La2RbCsO4 (space group No. 187)
functional: HSE06
calculated minimum direct band gap: 4.528 eV

PbPtNb (space group No. 189)
functional: r²SCAN
theoretical density: 14.36 g/cm^3
mean nearest-neighbor separation: 2.862 angstrom
lattice constant a: 7.965 angstrom
c-axis lattice parameter: 3.126 angstrom
average Pb-site bond length (12 nearest neighbors): 3.017 angstrom

Mo4Ir2PtAg (space group Pmm2), +2.25% biaxial strain in the (001) plane
functional: GGA-PBEsol
electronic DOS in a window of about ±0.2 eV centered on the Fermi energy: 0.596 states/eV per atom
strain energy per atom: 26.20 meV/atom
average in-plane stress (σxx + σyy)/2 (tensile > 0): 12.24 GPa

CdCaPH (space group No. 186), under biaxial strain of +2% in the (0001) plane
functional: r2SCAN-L
cell volume per atom: 19 Å³/atom